{"compound": "clean Rh(111)", "system": "C atom (bonded to 3 H and C; one of 2 alike) of intact adsorbed AlMe2(OiPr), surface concentration Γ = 1.01 nm⁻²", "method": "r2SCAN on r2SCAN+rVV10 geometries", "remark": "partly dissociated, with a bond stretched by over 18%; at best metastable, as a reacted form is lower", "C Bader charge (ground state) [e]": 0.06, "atoms-in-molecules (AIM) charge on C with the core vacancy present and its charge counted [e]": -1.08, "change in adsorbate Bader electron population from the ground state to the core-hole state (overestimates electron transfer)": 0.41, "spread of the C 1s initial-state shifts across like atoms (highest minus lowest) [eV]": 0.13}
{"compound": "amorphous InGaZnO4 (cooled at 270 K/ps)", "system": "O atom (neighbours Ga at 1.89 Å (which has 4 O), Zn at 2.06 Å (4 O), In at 2.27 Å (4 O), In at 2.45 Å (5 O); 2.45 Å from the defect) at an O vacancy (charge +1; the missing O was bonded to 3 In and 1 Ga; nearest metals In at 1.5 Å, In at 2.1 Å, In at 2.4 Å, Ga at 2.8 Å and In at 3.6 Å)", "method": "LAK on r2SCAN geometries", "remark": "not checked against measurements; a learned potential made the glass; this form is never the stable one in HSE06", "¹⁷O isotropic hyperfine coupling constant [MHz]": -56.2, "principal ¹⁷O hyperfine coupling constant of smallest magnitude [MHz]": -49.7, "intermediate-magnitude principal component of the oxygen-17 hyperfine interaction [MHz]": -49.9, "¹⁷O hyperfine coupling Azz (largest-magnitude principal value) [MHz]": -69.1}
{"compound": "a-InGaZnO (In:Ga:Zn = 3:1:1) with one O atom replaced by Cl", "system": "EF − E_CBM = 0, vs. ½Cl2 and ½O2", "method": "HISS", "remark": "a learned potential made the glass; not checked against measurements; some sites trap no further electrons", "site-to-site variation (standard deviation) of ΔHf for the defect with charge +1 [eV]": 0.71}
{"compound": "gas-phase dissociative ionization e⁻ + pyrazine → C4H3N2⁺ (SMILES [c]1cnccn1) + H + 2 e⁻", "method": "r2SCAN-D4//ωB97X-D3(BJ)", "0 K thermochemical threshold energy [eV]": 12.28}
{"compound": "amorphous SiO2 with 4.1 OH per 100 Å² of surface", "system": "reaction [C4H10O3P]* + Ru(dmbd)(CO)3 → [C4H10O3P]Ru(dmbd)(CO)2* + CO (Ru(dmbd)(CO)3 = tricarbonyl(2,3-dimethylbutadiene)ruthenium) at a full inhibitor layer of butylphosphonic acid (bound by BuPO3H2 + OH* → PC4H10O3* + H2O; 3.4 per nm²), less one molecule per cell,, surface cell area 1.45 nm²", "method": "HSE06-D3(BJ)//r2SCAN+rVV10", "remark": "not checked against measurements; a higher saddle may lie on the way; an unconfirmed saddle; one patch of a glass that a learned potential made; the reference layer relaxed to a lower form; the slab has a lower form", "ΔETS (vs. separated reactants) [eV]": 0.97, "ΔE‡ (from the adsorbed state) [eV]": 1.81}
{"compound": "the gas-phase dissociation Co(allyl) → Co + allyl", "method": "PBE0-D3(BJ)//ωB97X-D3(BJ)", "remark": "not checked against measurements", "bond cleavage energy at 0 K [eV]": 1.73}
{"compound": "freestanding (10-10)-oriented α-Al2O3 (corundum structure, R-3c) film 12 cation layers thick", "system": "Miller indices referred to a 4.8 × 4.8 × 13.0 Å cell, 3 H2O adsorbed per 62 Å² surface cell on each side", "method": "r2SCAN on r2SCAN+rVV10 geometries", "remark": "not checked against measurements", "E − E(bulk R-3c corundum + free H2O) at 0 K [meV per cation]": 129.9}
{"compound": "P21/c Hf0.5Zr0.5O2 with 6.25% of the cations replaced by Sr, charge-balanced by O vacancies at 3.12% site concentration", "system": "in-plane cell vectors of the polar phase's (111) plane scaled by +2% biaxial strain, own orientation of lowest energy, one special quasi-random Hf15Zr15Sr2O62 cell", "method": "r2SCAN meta-GGA", "remark": "not checked against measurements", "calculated bandgap (counting any defect levels) [eV]": 4.26}
{"compound": "HfO2 on InGaZnO4 (both amorphous)", "system": "O atom (bonded to 3 Hf at 2.06 to 2.24 Å; 1.9 Å into the amorphous HfO2 from the interface) in a stack", "method": "HSE06 ΔSCF", "remark": "atoms' shifts narrowly missed their lab check; one small model of the interface; the band offset between the layers probably has the wrong sign", "core-level shift (CLS) of O 1s from its mean binding energy at interior sites of the amorphous InGaZnO4 [eV]": -0.43}
{"compound": "clean Ir(111)", "system": "Si atom (in Cl3Si; bonded to 3 Cl, and to Ir of the surface) of reacted SiCl4 (split into Cl3Si (on Ir) and Cl (on Ir)), surface concentration Γ = 0.98 nm⁻²", "method": "RPBE ΔSCF on r2SCAN+rVV10 geometries", "remark": "its lab check passed, but had no case like this; other products may be lower", "Si 2p3/2 core-electron binding energy (CEBE) from EF on a scale anchored to one measured line [eV]": 101.31}
{"compound": "gas-phase DEA reaction CoCl(CO)2 + e⁻ → Co(CO)2⁻ + Cl", "method": "ωB97M-V//ωB97X-D3(BJ)", "remark": "not checked against measurements; a ground state's spin is unsure; spin-contaminated", "0 K thermochemical threshold energy [eV]": 3.27}
{"compound": "an interstitial N2 molecule in amorphous In-Ga-Zn oxide (In:Ga:Zn = 4:1:1)", "system": "charge 0, as an N2 molecule, with N bonded to no metal, and N bonded to no metal", "method": "r2SCAN meta-GGA", "remark": "a learned potential made the glass", "nitrogen–nitrogen bond length [Å]": 1.095, "highest harmonic frequency from a partial Hessian of the defect atoms only [cm-1]": 2373, "mean QTAIM charge of those N atoms [e]": -0.06}